First-principles data

fluorite-type CuAl₂, neutral vacant Cu site, 24-atom cell, Al-rich growth conditions by PET-MAD-S 1.6 (machine-learned potential) => E_f 1.31 eV
ordered Ta₀.₂Nb₀.₈N (space group #87) by PBEsol => formation energy -1.22 eV atom⁻¹
Ba2SO (space group P4/mmm) by PBE+D3(BJ) (remark: doubtful: the cell and its end members may not have kept one structure) => E_mix (ref. BaO and BaS, both Fm3̄m) 200.5 meV/atom
TiNbCN (space group I-4m2) by r²SCAN => electronic density of states near the Fermi level (within about 0.4 eV) 0.334 states/eV per atom
AlGa₄InN₆ (space group #156), neutral vacant N site (site 5 of 6), 36-atom host supercell by PBE => mean radial shift ⟨Δr⟩ of the defect's first neighbours (negative if inward) 0.029 Å, maximum host-atom displacement Δr_max 0.174 Å
InSb₃Te₆ (space group #8), two-dimensional structure, layer count 2 by PBE+D3(BJ) (remark: doubtful) => electron affinity 4.74 eV
WP (110) surface (space group #109), 5.7 Å slab by PET-OMat-S (machine-learned potential) => surface energy σ 1.91 J/m²
AlInPSb (space group #156), neutral antisite Al on the In sublattice, 36-atom host supercell by PBEsol => mean radial shift ⟨Δr⟩ of the defect's first neighbours (negative if inward) -0.134 Å, maximum host-atom displacement Δr_max 0.142 Å
ordered Mg₀.₅Cd₀.₅Se (112̄0) surface (space group #156), 6.5 Å slab by PBEsol => ionization energy 6.04 eV
β-Si₃N₄ (0001) surface (space group #176), 5.9 Å slab by PBEsol => electron affinity 3.95 eV; vs experiment: Si3N4 (amorphous): electron affinity 2.1 eV
CrCS (100) surface (space group #31), 4.3 Å slab by HSEsol (remark: doubtful: the run may have ended in a false, metastable or unconverged electronic or spin state) => theoretical bandgap 1.05 eV
orthorhombic PtSi (010) surface (space group #62), 7.2 Å slab by PBEsol => electronic density of states near the Fermi level (within about 0.4 eV) 0.394 states/eV per atom
CoPtGeSi (space group Pmn21), (100) surface, 7.0 Å film by PW91 => electronic density of states near the Fermi level (within about 0.2 eV) 0.652 states/eV per atom
wurtzite AlAs (101̄0) surface, 6.9 Å slab by PBEsol => ionization energy 5.43 eV; vs experiment: AlAs (F-43m): ionisation energy 6 eV
Al₂W₃TiC₂ (space group #164) by PBE => electronic density of states near the Fermi level (within about 0.4 eV) 0.456 states/eV per atom
zinc-blende Sn₀.₅Ge₀.₅ (110) surface, 11.0 Å layer with hydrogen surface passivation by PW91 => ionization energy 4.53 eV